Computed values

Crystal; Space group; Case; Method; Remark; Result
a single Pt adatom on Pt(111) with a quarter monolayer of I; -; -; DFT (PBEsol); the added element's arrangement is assumed; "distance to the nearest I atom (at the easiest hop's saddle) 2.60 Å; height above the clean surface's outermost atom (at the easiest hop's saddle) -0.07 Å; Bader charge (at the easiest hop's saddle) -0.16 e; magnitude of its Hirshfeld spin moment (at the easiest hop's saddle) 0.00 μB"
α-quartz SiO2; P3221; Mg on Si's site next to interstitial Li, charge -1, atom: O with 1 Si at 1.57 Å, 1 Li at 1.86 Å and 1 Mg at 1.95 Å, 1.9 Å from the defect; HSE06 ΔSCF on r2SCAN geometries; such values missed their lab check; core-level O 1s binding-energy shift (relative to the perfect crystal) -2.72 eV
rutile SnO2; P42/mnm; N on O's site next to N on O's site, charge -1, spin 1/2, about Cs symmetry, nucleus: Sn with 5 O at 2.04 to 2.09 Å and 1 N at 2.10 Å, 2.1 Å from the atom with the most spin; HSE06 hybrid DFT; the isotropic part lacks core polarization; "isotropic ¹¹⁹Sn hyperfine coupling a 303 MHz; axial ¹¹⁹Sn hyperfine coupling b (A∥ = a + 2b) 9.21 MHz"
the gas-phase oxidative addition Ni(CO)3 + H2S → NiH(SH)(CO)3; -; -; transition-state theory with Eckart tunneling on r2SCAN-D4//ωB97X-D3(BJ); "the same calculation in ωB97M-V missed its lab check on rates; may be far slower at low pressure"; "log10 of the rate constant in cm³ molecule⁻¹ s⁻¹ (100 °C, high-pressure limit) -25.2; log10 of the rate constant in cm³ molecule⁻¹ s⁻¹ (200 °C, high-pressure limit) -22.6; log10 of the rate constant in cm³ molecule⁻¹ s⁻¹ (300 °C, high-pressure limit) -20.8; log10 of the rate constant in cm³ molecule⁻¹ s⁻¹ (400 °C, high-pressure limit) -19.6"
indium gallium oxide (amorphous, 3 In per 1 Ga); -; "O atom (neighbours In at 2.17 Å (which has 5 O), In at 2.27 Å (5 O), In at 2.28 Å (6 O), In at 2.39 Å (5 O); 2.44 Å from the defect) at interstitial H (charge -1; as H on metal; nearest metals In at 1.8 Å, In at 2.1 Å, In at 2.8 Å, In at 2.9 Å and In at 3.5 Å)"; HSE06 ΔSCF on r2SCAN geometries; "not checked against measurements; a learned potential made the glass; usually not the lowest form at this charge; without the cell's charged background, about 0.2 eV higher per unit of positive charge"; core-level O 1s binding-energy shift (relative to its element's mean in the defect-free film) -0.34 eV
reaction Hf(MeCp)2* + H* → Hf(MeCp)* + MeCpH* on Hf/N-terminated HfN(100); -; MeCpH: 1-methylcyclopentadiene; rev-vdW-DF2; this method puts whole depositions too far uphill; reaction energy (each species adsorbed separately) 0.89 eV
cubic Y2O3; -; V_O-Al_Y complex, charge -2, on the Y site with 6 O at 2.25 to 2.33 Å, atom: O with 1 Al at 1.83 Å and 3 Y at 2.28 to 2.39 Å, 1.8 Å from the defect; PBEsol ΔSCF on r2SCAN geometries; such values missed their lab check; core-level O 1s binding-energy shift (relative to the perfect crystal) -0.30 eV
gaseous BFI2; -; name: fluorodiiodoborane; binary-encounter-Bethe (BEB) theory on G0W0 levels//ωB97X-D3(BJ); this method missed its lab check; peak total electron-impact ionization cross section 13.1 Å²
indium zinc oxide (amorphous, 1 In per 5 Zn); -; O atom (neighbours Zn at 1.92 Å (which has 4 O), Zn at 2.01 Å (4 O), Zn at 2.07 Å (4 O), Zn at 2.12 Å (5 O)), undefected host, quenched structure no. 6; LAK ΔSCF on r2SCAN geometries; "not checked against measurements; a learned potential made the glass"; core-level O 1s binding-energy shift (relative to its element's mean in the defect-free film) -0.07 eV
InP; -; V_P-Be_In complex, charge +2, atom: Be with 3 P at 2.14 Å, part of the defect; r2SCAN meta-GGA; -; Bader charge of Be (ground state) 1.57 e
zinc-blende GaP; F-43m; Ca migration by the interstitial mechanism, path: the lowest for long-range travel, charge +2; HSE06 hybrid DFT; not checked against measurements; "migration barrier 1.58 eV; migration volume (positive if pressure raises the barrier) 6.4 Å³; slope of the migration barrier with tensile biaxial strain in the (001) plane -40 meV/%; slope of the migration barrier with tensile strain under uniaxial stress along [110] (minimum over orientations) -74 meV/%; slope of the migration barrier with tensile strain under uniaxial stress along [110] (maximum over orientations) 35 meV/%"
SiHCl3 adsorbed on Si-terminated C54-TiSi2(111) precovered with 10.3 Cl per nm²; -; 1.36 nm² cell; optB88-vdW//rev-vdW-DF2; "the same calculation in rev-vdW-DF2 missed its lab check on clean surfaces; the surface itself rearranges; the layer rearranges into a lower form than its reference; the layer has a lower arrangement that the search missed; may include a further rebuilding of the surface"; adsorption energy (negative if bound) -0.55 eV
β-Si3N4; P63/m; B on Si's site next to C on Si's site, net spin 2 μB at charge +1 and 1 μB at charge 0, in a metastable form at charge +1; HSE06 hybrid DFT; such values missed their lab check; "effective phonon energy (charge +1, along the +1/0 configuration coordinate) 56 meV; relaxation energy (charge 0, from the geometry of charge +1) 1.01 eV; Huang Rhys factor (charge 0, from the geometry of charge +1) 14; effective phonon energy (charge 0, along the +1/0 configuration coordinate) 67 meV; emission width at 0 K (electron capture at charge +1) 0.67 eV"
OH-terminated m-HfO2(-111) (terminal OH: 2.3 nm⁻², bridging OH: 2.3 nm⁻²); -; "N atom (in C9H16HfN2; bonded to 2 C and Hf, and to Hf of the surface; N-C 1.48 Å, N-Hf 2.23 Å, N-surface Hf 2.44 Å) of the adsorbed product of the step O-Hf(C5H5)(NMe2)2* + O → O-Hf(C5H5)(NMe2)(NMeCH2)* + OH (earlier: HfCp(NMe2)3 binds at O-H and loses NMe2 as HNMe2), at a coverage of 0.76/nm²"; PBEsol ΔSCF on r2SCAN+rVV10 geometries; "its lab check passed, but had no case like this; the product may have lower forms"; core-level N 1s binding energy (from the vacuum level of the adsorbate-free surface, calibrated to one measured line) 403.27 eV
an O vacancy near the interface of amorphous Al2O3 on β-Ga2O3(-201); -; 6.0 Å into the β-Ga2O3 from interface 1, at a site bonded to 4 Ga; HSE06 hybrid DFT; "one site in one model; a metastable level; this method missed its lab check"; "vertical level above valence band of β-Ga2O3 (charge +1 to 0) 4.00 eV; relaxation energy after the vertical transition (charge +1 to 0) 1.16 eV; vertical level above valence band of β-Ga2O3 (charge 0 to +1) 1.54 eV; relaxation energy after the vertical transition (charge 0 to +1) 1.31 eV; mass-weighted displacement ΔQ between the charge states (+1/0) 3.9 amu^½ Å"
free-standing β-Ga2O3 (-201) slab (C2/m phase) with 4 cation layers; -; Miller indices referred to a 12.2 × 3.0 × 5.8 Å cell, clean surface; one-shot HSE06 on r2SCAN+rVV10 orbitals and geometries; "not checked against measurements; the k-mesh can miss a band edge"; electron affinity (from the bulk band edge, mean of both faces) 4.79 eV
N vacancy near the SiO2/Al0.25Ga0.75N interface, polar faces of Al0.25Ga0.75N; -; 1.3 Å into the Al0.25Ga0.75N from interface 1, the metal face, (0001), of Al0.25Ga0.75N against SiO2, at a site bonded to 1 Al + 3 Ga; HSE06 hybrid DFT; "one site in one model; shallow levels aren't counted; the defect moves or rebonds away from this site"; stable charge with the Fermi level at the VBM of Al0.25Ga0.75N 3 e
initially bare cubic TaN(100), then modified (N replaced by 3 Cl: 2.6 per nm²); -; recoil ejection of Cl from the surface, kick along the outward normal to the Cl atom, which has 1 Cl-Ta bond to the surface and is outermost, 0.77 nm² cell at 0 K, one trajectory after a recoil of 4.493 eV; r2SCAN molecular dynamics; -; "kinetic energy of the Cl along the normal (at 10.61 fs) 3.59 eV; kinetic energy of the Cl along the normal (at 23.95 fs) 2.33 eV; kinetic energy of the Cl along the normal (at 40.26 fs) 1.46 eV; kinetic energy of the Cl along the normal (at 59.91 fs) 1.02 eV; kinetic energy of the Cl along the normal (at 82.36 fs) 0.84 eV"
h-BN; -; Mg_B-B_N complex, at the measured lattice, charge +2, spin 1/2, about Cs symmetry, nucleus: B with 3 N at 1.43 to 1.54 Å, 2.45 Å from the atom with the most spin; HSE06 hybrid DFT; -; "quadrupole coupling eQVzz/h of ¹¹B 3.58 MHz; field-gradient asymmetry η 0.51; net spin on the atom (in its Voronoi cell) 0.037 electrons; net s spin on the atom (in its PAW sphere) 0.002 electrons; net p spin on the atom (in its PAW sphere) 0.007 electrons"
monoclinic ZrO2; -; V_O-Ga_Zr complex, charge -2, spin 1/2, on the O site with 3 Zr at a mean 2.09 Å, about C1 symmetry, nucleus: Zr with 7 O at 2.04 to 2.27 Å, 3.46 Å from the atom with the most spin; r2SCAN on HSE06 geometries; -; net spin on the atom (in its Voronoi cell) 0.015 electrons
reaction intermediate along the gas-phase insertion pathway from MoO2Cl2 and GeH2 to MoO2(GeH2Cl)Cl; -; S = 0, new bonds formed and old bonds not yet broken; PBE0-D3(BJ)//ωB97X-D3(BJ); not checked against measurements; enthalpy at 298 K relative to the separated reactants -141.1 kJ/mol
Cu(110) with no preadsorbed species; -; "band of the antisymmetric deformation of CH3 bonded to Si (mixed with the umbrella of CH3 bonded to N; 6 modes per cell) at the reacting site after the step SiMe3(NMe2) → SiMe3* + NMe2*, A_cell = 1.1 nm²"; rev-vdW-DF2; "such values missed their lab check in r2SCAN+rVV10; the product may have lower forms"; harmonic wavenumber (intensity-weighted mean) 1392 cm-1
amorphous Al2O3 on amorphous SiO2; -; "O atom (bonded to 3 Al at 1.78 to 1.94 Å; 3.5 Å from the defect's centre; 3.7 Å into the amorphous Al2O3 from the other interface) at an O vacancy (charge 0; 4.4 Å into the amorphous Al2O3 from the interface) in a stack"; HSE06 ΔSCF; "atoms' shifts narrowly missed their lab check; one small model of the interface; includes a wider rearrangement of the stack; atoms move off their sites"; core-level O 1s binding-energy shift (relative to the same atom without the defect) 0.16 eV
gas-phase ligand exchange TaCp(CO)4 + AlCl3 → TaCl(CO)4 + AlCpCl2; -; -; ωB97X-D3(BJ); -; "Ta-Cl distance (new bond in the first product) 2.32 Å; Ta-Cl Mayer bond order (new bond in the first product) 1.09; Hirshfeld charge on the Ta in the first product 0.32 e; Al-C distance (new bond in the second product) 2.19 Å; Al-C Mayer bond order (new bond in the second product) 2.18; Hirshfeld charge on the Al in the second product 0.46 e"